With r2SCAN+rVV10, we obtain for NbBaKSe₄ (space group #11) a formation enthalpy of -1.50 eV/atom.
Calculations on Nb6SbTe (space group Pm-3) with DFT (r2SCAN) yield a formation enthalpy of -0.31 eV/atom.
With DFT (r2SCAN), we obtain for FeCo3 (space group P2/m) a formation enthalpy of -0.09 eV/atom.
With DFT (r2SCAN), we obtain for PdGaAl (space group I4mm) a formation enthalpy of -0.50 eV/atom.
Calculations on NiPS₄ (space group #2) with r2SCAN+rVV10 yield a formation enthalpy of -0.24 eV/atom.
Calculations on OsCuPbO₅ (space group #15) with DFT (r2SCAN) yield a formation enthalpy of -1.06 eV/atom.
With DFT (r2SCAN), we obtain for BiGaY₄ (space group #15) a formation enthalpy of -0.59 eV/atom.
Calculations on TiLaGe₃ (space group #194) with DFT (r2SCAN) yield a formation enthalpy of -0.78 eV/atom.
Calculations on Ac2MgN2Br2 (space group I4/mmm) with r2SCAN+rVV10 yield a formation enthalpy of -1.76 eV/atom.
With DFT (r2SCAN), we obtain for Be₂CdSe₃ (space group #43) a formation enthalpy of -0.83 eV/atom.
Calculations on NpCdBa₂S₅ (space group #36) with r2SCAN+rVV10 yield a formation enthalpy of -1.93 eV/atom.
With DFT (r2SCAN), we obtain for Ga₅Zn₂Ag₅ (space group #12) a formation enthalpy of 0.05 eV/atom.
With DFT (r2SCAN), we obtain for YHo₅N₆ (space group #12) a formation enthalpy of -2.03 eV/atom.
With DFT (r2SCAN), we obtain for Ti₄SiP (space group #124) a formation enthalpy of -0.89 eV/atom.
Calculations on Ni₂EuB₂C (space group #139) with DFT (r2SCAN) yield a formation enthalpy of -0.41 eV/atom.
Calculations on CoFeZr₂ (space group #123) with DFT (r2SCAN) yield a formation enthalpy of -0.18 eV/atom.
With r2SCAN+rVV10, we obtain for Tl4Bi3SbSe8 (space group R-3m) a formation enthalpy of -0.47 eV/atom.
With DFT (r2SCAN), we obtain for ZnPtMnCr (space group #216) a formation enthalpy of -0.40 eV/atom.
With DFT (r2SCAN), we obtain for ZrTiCN (space group R3m) a formation enthalpy of -1.45 eV/atom.
With DFT (r2SCAN), we obtain for Sr12Cu6In (space group Im-3) a formation enthalpy of -0.06 eV/atom.
Calculations on Al₈Zn₂Ni₃ (space group #65) with DFT (r2SCAN) yield a formation enthalpy of -0.32 eV/atom.
With r2SCAN+U+rVV10, we obtain for Fe₂TlCsI₈ (space group #147) a formation enthalpy of -0.60 eV/atom.
With DFT (r2SCAN), we obtain for PtPd₃Ca₂Ge₄ (space group #115) a formation enthalpy of -0.73 eV/atom.
With DFT (r2SCAN), we obtain for Ca2Sc2CBi2 (space group I4/mmm) a formation enthalpy of -0.98 eV/atom.